Calculated properties

Sc2O2S (P63/mmc), interstitial O, in the growth that favours it most | r2SCAN with HSE06 band edges (remark: further charges may be stable) | formation energy ΔE$_f$ with the Fermi level at the center of the bandgap 1.83 eV
parakeldyshite (Na2ZrSi2O7) (P-1), (110) surface, ending in O over Na | r2SCAN meta-GGA | surface energy per unit area 0.98 J/m^2
hexagonal W$_2$MoSe$_2$S$_4$ (P$\bar{6}$m2), Re$_\text{W}$ center, under the most favorable growth conditions for the defect | r2SCAN+rVV10 with HSE06 band edges (remark: further charges may be stable) | ΔE$_f$(q = +1) with the Fermi energy at the VBM 0.25 eV | ΔE$_f$(q = -1) with the Fermi energy at the VBM 2.62 eV
BiHgO2Br (P21/m) | r2SCAN+rVV10 | calculated electronic band gap of a single layer 2.94 eV | calculated monolayer band gap with spin-orbit coupling 2.87 eV
monoclinic ScSbSe$_3$ (P2$_1$/m) | r2SCAN+rVV10 | E$_{exf}$ per unit area 16.4 meV Å⁻² | E$_{exfol}$/atom 45 meV per atom | exfoliation energy from a more stable stacking 17.2 meV Å⁻²
monoclinic AcBi$_3$S$_6$ (P2$_1$/m), F$_\text{S}$ center, site 2e, (x, y, z) = (0.57, 0.25, 0.9), μ limit with the lowest defect E$_{form}$ | r2SCAN+rVV10 with HSE06 band edges (remark: further charges may be stable) | ΔE$_f$(q = +1) with the Fermi energy at the VBM -0.04 eV | ΔE$_f$(q = -1) with the Fermi energy at the VBM 3.42 eV
CaH4As2O8 (P-1), (010) surface, ending in half a plane of H over H and O, from the bulk band edges | r2SCAN meta-GGA | electron affinity (EA) 3.18 eV
ZnInAlO4 (Cmcm), (010) surface, ending in 2 O over Zn | r2SCAN meta-GGA | calculated surface band gap 1.49 eV
wurtz-stannite Ag$_2$CdSiS$_4$, N$_\text{S}$ center, position 2a, x/a = 0, y/b = 0.39, z/c = 0.87 | r2SCAN with HSE06 band edges | trap level E$_t$ − E$_v$ (0/−) 0.72 eV | trap depth E$_c$ − E$_t$ (0/−) 1.48 eV
rhombohedral ZnCr$_3$(SO$_4$)$_6$(0001) surface (R3), Cr termination above 3 O and, on the other side, Zn termination above 3 O | r2SCAN meta-GGA | mean surface energy γ 0.83 J/m^2 | mean tensile surface stress τ (in-plane average) -0.4 N/m
Cu3Ta7O19 (P63/m), (10-10) surface, ending in half a plane of O over 3 O, from the bulk band edges | r2SCAN meta-GGA | electron affinity (EA) 4.24 eV
rhombohedral CaMgSe$_2$ (R$\bar{3}$m), Li$_\text{Mg}$ center | HSE06 hybrid DFT (remark: further charges may be stable) | trap level E$_t$ − E$_v$ (0/−) 0.04 eV | trap depth E$_c$ − E$_t$ (0/−) 3.33 eV